RuAl with 1.5% Ta for Al by PBE -> APB energy on the glide plane 723 mJ/m², energy per unit area of an APB on the cross-slip plane 989 mJ/m², solute-induced change in lattice parameter 0.195 %, site-swap energy 3.45 eV
Al3Li with 2.4% Ru for Li by PBE -> APB energy on the glide plane 95 mJ/m², energy per unit area of an APB on the cross-slip plane 71 mJ/m², solute-induced change in lattice parameter -0.624 %, site-swap energy 0.70 eV
Ni3Ge containing 5% vanadium in place of germanium by PBE -> APB energy on the glide plane 466 mJ/m², energy per unit area of an APB on the cross-slip plane 434 mJ/m², solute-induced change in lattice parameter -0.133 %